Computed values

Compound & Symmetry & Case & Theory & Remark & Result \\
\hline
cubic gallium(III) arsenide & - & As$_{\mathrm{i}}$ center, total spin moment of 1 μB in the 0 charge state and 0 μB in the -1 charge state, with a metastable structure in the 0 charge state & r2SCAN & such values missed their lab check & E(q = 0, R$_{eq}$ of q = -1) − E(q = 0, R$_{eq}$ of q = 0) 0.26 eV; S$_{HR}$ in charge state 0, from the geometry of charge state -1 32; effective phonon energy ħΩ in charge state 0, along the 0/-1 configuration coordinate 8 meV; E(q = -1, R$_{eq}$ of q = 0) − E(q = -1, R$_{eq}$ of q = -1) 0.28 eV; S$_{HR}$ in charge state -1, from the geometry of charge state 0 23; effective phonon energy ħΩ in charge state -1, along the 0/-1 configuration coordinate 12 meV \\
hexagonal ZrB$_{2}$ (zirconium boride) & P6/mmm & Ge$_{\mathrm{B}}$ center, chemical potentials bounded by the elemental phases or spontaneous vacancy formation, competing compounds not considered & RPBE on r2SCAN geometries & not checked against measurements; may not be converged with the cell's size & Ge impurity formation energy in the Zr-rich limit, referenced to bulk Ge 1.79 eV; Ge impurity formation energy in the B-rich limit, referenced to bulk Ge 3.28 eV \\
non-crystalline Ga-Zn oxide of metal composition Ga:Zn = 1:5 & - & O atom (bonded to 2 Ga and 1 Zn at 1.86 to 2.06 Å), quenched, defect-free, sample ID 4 & r2SCAN & such values missed their lab check; a learned potential made the glass & ¹⁷O quadrupole coupling constant (C_Q) 4.44 MHz; quadrupole asymmetry parameter η 0.75 \\
the aqueous equilibrium [Ce(C4H5O6)(H2O)6]³⁺ ⇌ [Ce(C4H4O6)(H2O)6]²⁺ + H⁺ & - & ligand, in any protonation state: L-tartrate & ωB97M-V/SMD//B3LYP-D4 with 12 explicit outer waters & this method missed its lab check; the method's mean absolute error on like measurements is 1.6 log units & negative base-10 logarithm of the acid dissociation constant at 25 °C -2.3; standard Gibbs free energy change for the reaction at 25 °C -13.1 kJ/mol \\
amorphous HfO$_{2}$ on an amorphous In$_{3}$GaZn$_{2}$O$_{8}$ substrate & - & O atom (bonded to 1 H at 1.00 Å, 2 Hf at 2.12 to 2.56 Å and 1 Zn at 2.17 Å; bonded to the added H; 1.0 Å into the amorphous HfO2 from the interface) at Al on In's site with added H (charge +1; 0.6 Å into the amorphous In3GaZn2O8 from the interface) in a stack & r2SCAN ΔSCF on HSE06 geometries & atoms' shifts narrowly missed their lab check; one small model of the interface & O 1s core-level shift with respect to the mean binding energy in the interior of a-HfO$_{2}$ without the defect 1.20 eV \\
sapphire (aluminium oxide) & - & (C$_{\mathrm{O}}$ + Si$_{\mathrm{Al}}$) complex, charge +1, spin 1, about C1 symmetry, nucleus: Al with 5 O at 1.83 to 2.03 Å and 1 C at 2.14 Å, 2.14 Å from the atom with the most spin & PBEsol on HSE06 geometries & - & quadrupole coupling constant C$_{Q}$(²⁷Al) 3.21 MHz; integrated spin magnetization in the atom's Voronoi volume 0.039 electrons \\
a-SiO$_{2}$ (4.1 OH/nm²) & - & band of the Si-O stretch of OH bonded to Si (the higher in wavenumber of 2 such; 2 modes per cell) at the reacting site after the step O-H* + Hf(NEtMe)4 → O-Hf(NEtMe)3* + HNEtMe, computational cell 1.5 nm² in area & rev-vdW-DF2 & not checked against measurements; one small patch, and a learned potential made the glass; the product may have lower forms & absolute IR intensity A per cell (E-field perpendicular to the surface) 33 km/mol \\
inward diffusion of F at the Al-terminated γ-TiAl(110) surface & - & indices of the four-atom cell, the most weakly bound atom of an adsorbed layer of 4.4 F atoms/nm² (3 per cell), with the others left on the surface, from its most stable site up to 2.15 Å deep to that 2.15 to 5 Å deep & rev-vdW-DF2 & not checked against measurements; not the effective barrier, as the route passes a lower minimum that would trap the atom & energy of the saddle point relative to the starting site, without zero-point energy 0.54 eV \\
NH decomposition (NH* → H* + N*) over Mo(321) already covered by 14.4 NH per nm² & - & slab area 1.11 × 10⁻¹⁴ cm² per cell & RPBE//rev-vdW-DF2 & the layer rearranges into a higher form than its reference, and a lower one may exist; the search may have missed a lower arrangement of the layer & intrinsic activation energy of the surface step, from the adsorbed reactant 0.89 eV; reverse reaction barrier with respect to separately adsorbed products 1.44 eV; transition-state destabilization relative to the clean surface, both energies referenced to the gas (positive = less stable) 0.79 eV \\
amorphous indium gallium zinc oxide with an atomic ratio of In:Ga:Zn = 3:1:2 & - & In atom (bonded to 5 O; 2.76 Å from the defect) at interstitial H (charge -1; as a hydroxyl; nearest metals Zn at 2.6 Å, In at 2.8 Å, Ga at 2.8 Å, In at 2.8 Å and Zn at 2.9 Å) & r2SCAN & not checked against measurements; a learned potential made the glass; it may ionize in a larger cell; metals trap two of the electrons, and in HSE06 such forms are almost never as stable as charge +1; without the cell's charged background, about 0.2 eV higher per unit of positive charge; with the core hole its sign may differ & initial-state contribution to the In 1s binding energy shift from the average over In atoms in the defect-free film 0.05 eV; initial-state ΔBE(In 1s) vs. the same atom without the defect -0.01 eV \\
substitutional F at the O site in a-InGaZnO with In:Ga:Zn = 2:1:3 & - & site: O, original bonds: O–Zn 1.88 Å, O–Zn 1.92 Å, O–In 2.04 Å & HSE06 & a learned potential made the glass; not checked against measurements; one site in one model; includes a lasting rearrangement of the glass & Fermi level, counted upwards from the conduction band minimum, at which the ion takes two electrons and parts into a neutral O vacancy and a distant ion (charge +1) 0.73 eV \\
bare tetragonal SrTiO3(001), SrO-ended & - & ordered monolayer of the alcohol C10H5F17O (R-OH → RO* + H*, R = 1H,1H,2H,2H-perfluorodecyl, H* on a surface anion), molecular coverage 2.2 nm⁻², 2 per periodic cell & rev-vdW-DF2 & not checked against measurements & ΔE$_{rxn}$ per molecule (vs uncoated surface + gas, negative if favourable) -2.13 eV; SAM formation energy per area vs the unfunctionalized surface and gas-phase precursor (favorable when negative) -4.7 eV/nm² \\
gaseous GaClBr & - & name: bromochlorogallium & G0W0@ωB97X-D3(BJ)//ωB97X-D3(BJ) & not checked against measurements & negative of the energy of occupied level 13 relative to vacuum, counted from the highest, degenerate levels grouped 27.7 eV; negative of the energy of occupied level 14 relative to vacuum, counted from the highest, degenerate levels grouped 27.8 eV; negative of the energy of occupied level 15 relative to vacuum, counted from the highest, degenerate levels grouped 27.8 eV \\
amorphous-phase Ga$_{2}$O$_{3}$ & - & O atom (bonded to 3 Ga; 2.86 Å from the defect) at an O vacancy holding two H (charge 0; as two H on metals; the missing O was bonded to 3 Ga; nearest metals Ga at 1.8 Å, Ga at 1.9 Å, Ga at 2.0 Å, Ga at 2.8 Å and Ga at 3.2 Å) & LAK on r2SCAN geometries & such values missed their lab check; a learned potential made the glass & ¹⁷O quadrupole coupling constant (C_Q) 6.32 MHz \\
clean hexagonal La$_{2}$O$_{3}$(0001) & - & F atom (bonded to 3 La of the surface; F-surface La 2.51 to 2.62 Å; one of 2 alike) of reacted hexafluorobutadiene (split into 3 × F (on La) and C4F3 (on La and O)), at a coverage of 0.83/nm² & r2SCAN+rVV10 & other products may be lower & height above the topmost non-hydrogen atom of the adsorbate-free surface 0.7 Å \\
gas-phase oxygen transfer Mo(EtCp)2 + N2O → MoO(EtCp)2 + N2 & - & - & r2SCAN-D4//ωB97X-D3(BJ) & the same calculation in ωB97M-V missed its lab check on transition metals' reaction enthalpies & Δ$_{r}$H(298 K) -333.5 kJ/mol \\
HF-induced Si-Br cleavage in Si(SiH$_{3}$)$_{3}$-Br (halogen-etched Si cluster model, aqueous) & - & with 6 extra explicit water molecules and 1 M etchant, via an associative route & LC-ωPBE-D3(BJ)/SMD//B3LYP-D4 & this method missed its lab check; the change with temperature is unreliable; rough, as its top isn't a saddle & common logarithm of the transition-state theory (TST) rate per bond per second in 1 molar etchant at 80 °C 6.2 \\
defect complex of an oxygen vacancy and an added nitrogen atom near the a-HfO$_{2}$/a-In$_{2}$O$_{3}$ heterointerface & - & distance from interface 1 into the amorphous HfO$_{2}$: 5.4 Å & HSE06 & one site in one model; a nearby site is lower; a lower state of another sort isn't counted; a lower structure may be missing; the passivant doesn't stay bonded at the defect; includes a wider rearrangement of the stack; an unsure charge correction; not checked against measurements & E$_{reaction}$ (passivation, N$_{2}$ reservoir) at E$_{F}$ = E$_{midgap}$ of amorphous In$_{2}$O$_{3}$, negative for exothermic 0.07 eV; energy change on passivation from NH$_{3}$, evolving 3/2 H$_{2}$, with the Fermi level at midgap of amorphous In$_{2}$O$_{3}$ (exothermic < 0) 1.18 eV \\
bare monoclinic ZrO2(-111) & - & surface Zr atom (bonded to 6 O, and to N of the adsorbate; 1.4 Å below the adsorbate-free surface's top heavy atom; one of 2 alike) beside intact adsorbed benzotriazole, coverage 0.75 per nm² & r2SCAN ΔSCF on r2SCAN+rVV10 geometries & its lab check passed, but had no case like this; its calibration, in a metal, may not carry over; less sure for a transition metal in a compound & Zr 3d5/2 BE (vs. E$_{vac}$ of the adsorbate-free surface, one-point calibration to experiment) 186.80 eV \\
Tl-substituted SiGe (F-43m, 1.56% Tl occupancy on the Si site, 3.7×10²⁰ cm⁻³) & - & chemically ordered alloy, periodic neutral impurities, r2SCAN lattice of the undoped host, spin-orbit coupling neglected & TASK on r2SCAN geometries & not checked against measurements & energy of the VBM above the Fermi level for the undoped host at the same hole concentration, assuming rigid bands 0.213 eV; D(E$_{F}$) for rigid bands of the pure host at matched hole density 2.7e+21 per eV per cm³ \\
Mo3Al & Pm-3n & Ru migration by the vacancy mechanism, on Mo's site, paired with a vacancy of Mo & RPBE on r2SCAN geometries & the same calculation in r2SCAN missed its lab check; an upper bound & diffusion activation energy at constant vacancy concentration 2.81 eV \\
wurtzite gallium(III) nitride & - & (Sn$_{\mathrm{Ga}}$ + F$_{\mathrm{i}}$) complex, charge +1, spin 1/2, about C1 symmetry, nucleus: Ga with 4 N at 1.94 to 1.95 Å, 1.95 Å from the atom with the most spin & HSE06 & the isotropic part lacks core polarization & A$_{iso}$(⁶⁹Ga) -76.5 MHz; axial hyperfine coupling constant b of ⁶⁹Ga (with A∥ = a + 2b) -1.97 MHz \\
Al- and Mo-codoped o-HfO$_{2}$ (Pca2₁), Al at 12.5% and Mo at 6.25% of the cation sublattice & - & stress-free, one Hf$_{26}$Al$_{4}$Mo$_{2}$O$_{64}$ SQS, homogeneous ferroelectric reversal, oxygen shifting across the cation planes via the Pbcm phase & r2SCAN & not checked against measurements & polarization reversal barrier 193.4 meV per formula unit; energy offset of the reversed-polarization state from the starting state, without dopant migration 5.3 meV per formula unit; half the switched polarization along c 85.1 μC cm⁻² \\
unterminated 4H-SiC(11$\bar{2}$0) surface & - & surface Si atom (bonded to 3 C, and to O of the adsorbate; level with the adsorbate-free surface's top heavy atom; one of 2 alike) beside reacted acetic acid (split into C2H3O2 (on C and Si) and H (on C)), at a coverage of 0.93/nm² & HSE06 ΔSCF on r2SCAN+rVV10 geometries & other products may be lower & Si 2p3/2 BE (vs. E$_{vac}$ of the adsorbate-free surface, one-point calibration to experiment) 105.58 eV; Si 2p3/2 core-level shift with respect to the substrate line 0.01 eV \\
activated complex in the gas-phase protolytic reaction between NbF$_{5}$ and CH$_{3}$SH that yields Nb(CH$_{3}$S)F$_{4}$ and HF & - & on the S = 0 spin surface & ωB97X-D3(BJ) & - & imaginary frequency magnitude 635 cm-1; Hirshfeld fragment charge (first reactant) -0.09 e \\
reaction HfH(cyclo[CCHCHCHCH])CpCl* → HfHCpCl* + cyclo[CCHCHCHCH]* on Hf/N-terminated HfN(100) & - & - & optB88-vdW//rev-vdW-DF2 & this method puts whole depositions too far uphill & reaction energy at infinite separation of the adsorbed species 0.62 eV \\
amorphous In-Ga oxide (In:Ga = 1:5) & - & Ga atom (bonded to 4 O and 1 H; to 4 O without the defect; 1.72 Å from the defect) at interstitial H (charge -1; as H on metal; nearest metals Ga at 1.6 Å, Ga at 1.7 Å, Ga at 2.7 Å, Ga at 3.1 Å and Ga at 3.1 Å) & r2SCAN & such values missed their lab check; a learned potential made the glass; usually not the lowest form at this charge & ⁷¹Ga QCC (C_Q) -5.7 MHz; quadrupole asymmetry parameter η 0.68 \\
a-InGaZnO$_{4}$ (6.9 OH/nm²) & - & band of the symmetric C-H stretch of CH3 bonded to C (2 modes per cell) at the reacting site before the step O-SiH2(NEt2)* + H2O → O-SiH2(OH)* + HNEt2 (earlier: SiH2(NEt2)2 binds at O-H and loses NEt2 as HNEt2), computational cell 1.2 nm² in area & PBEsol & not checked against measurements; one small patch, and a learned potential made the glass; rough, from few k-points & absolute IR intensity A per cell (E ∥ surface, both directions summed) 20 km/mol \\
TiI4 adsorbed on Al-terminated Al3Ti(110) precovered with 3.6 CH3CH(CH2)CH3 per nm² & - & 1.4 nm² cell & RPBE//rev-vdW-DF2 & the same calculation in rev-vdW-DF2 missed its lab check on clean surfaces; it may split as it lands & adsorption energy E$_{ads}$ (negative = bound) 0.47 eV \\
the gas-phase protolysis ReF6 + (CH3)2NNH2 → Re(CH3N(CH3)NH)F5 + HF & - & - & PBE0-D3(BJ)//ωB97X-D3(BJ) & the same calculation in ωB97M-V missed its lab check on activation energies; strong spin-orbit coupling is left out & enthalpic barrier at 298 K from infinitely separated reactants along the doublet reaction path -24.6 kJ/mol \\
second transition state in the aqueous cleavage of the Zr-O bond of ZrF3-OSi(OH)3 (a cluster model of a silicate of Zr) by HF with H3O⁺ & - & 3 further explicit waters, etchant at 1 mol/L, its parts already together, a path on which the metal first binds the new group; at this point: H transfer & B3LYP-D4/C-PCM & - & Zr-O bond distance (bond to the leaving group) 2.024 Å; imaginary frequency magnitude 111 cm-1 \\
C on O's site with added F near the interface of amorphous SiO2 on amorphous InGaZnO4 & - & 1.7 Å into the amorphous InGaZnO4 from interface 1 & HSE06 & one site in one model; the passivant doesn't stay bonded at the defect & total spin moment in charge state -1 0.00 μB \\